Simulation summary

theta-phase CuAl2, (112)[1-10] symmetric tilt GB, P on Al site, one solute atom per 0.83 nm² / DFT-r2SCAN (remark: not checked against measurements) / minimum segregation energy over all sites, relative to a substitutional site in bulk CuAl2 (negative if bound) -0.28 eV
S substituting for Cu at the metastable form of the coincidence interface of Al-terminated θ-CuAl2(001) with Ta-terminated WC-type TaN(0001), substituting for Cu 2.3 Å from the interface plane, one solute atom per 1.08 nm², matched at 3:15 surface cells, rotated by 15°, TaN strained by 0.1% and -3.7% / DFT-r2SCAN (remark: not checked against measurements; an idealized interface, with no sites tried inside the TaN; the clean interface may be only metastable; the solute relaxes over 1 Å off that site) / solute binding energy relative to a substitutional site in bulk CuAl2, negative if bound -1.15 eV